α-alumina [R-3c], H_i, charge -1, S6 symmetry, local vibrational mode: the 2nd highest of 2, a bend or wag of H across its bonds to Al and Al, 2-fold degenerate
functional: RPBE at r²SCAN's lattice
harmonic frequency ω: 1343 1/cm

amorphous SiO2 surface carrying 4.1 × 10¹⁴ OH/cm², band of the rock of CH3 bonded to Si (the 2nd highest in wavenumber of 3 such; one mode per cell) at the reacting site after the step O-H* + SiMe3(NMe2) → O-SiMe2(NMe2)* + CH4, 1.5 nm² supercell
functional: rev-vdW-DF2
remark: such values missed their lab check in r2SCAN+rVV10; one small patch, and a learned potential made the glass; the product may have lower forms
harmonic frequency ω: 727 1/cm

monoclinic hafnium oxide [P21/c], (Ti_Hf–C_O) defect complex, charge +2, at a 3-fold site of O, C1 symmetry, local vibrational mode: the only one
functional: RPBE at r²SCAN's lattice
remark: its lab check passed, but had no case like this
harmonic frequency ω: 894 1/cm

clean AlN(10-10), band of the N-N stretch of NH bonded to Al and N (mixed with the skeletal bend at Al bonded to four N; one mode per cell) at the reacting site after the step N2H4(g) → N2H3* + H* (at two bonded surface atoms (bare Al and bare N)), 1.2 nm² supercell
functional: rev-vdW-DF2
remark: the product may have lower forms
harmonic frequency ω: 908 1/cm